Calculated properties

r²SCAN predicts that MnNi3Cr8O16 (Pmm2) has a largest local magnetic moment (spin contribution) of 4.430 Bohr magnetons.

r²SCAN gives AlGa2LuO6 (No. 146) an electron effective mass of 0.33 m_0.

rVV10 gives B3N4Sb (No. 187) a ΔHf of 1.12 eV/atom.

PBEsol predicts that RhY2Zn (No. 123) (-1.5% biaxial strain in the (001) plane) has an electronic DOS in a window of about ±0.2 eV centered on the Fermi energy of 0.702 states/eV per atom.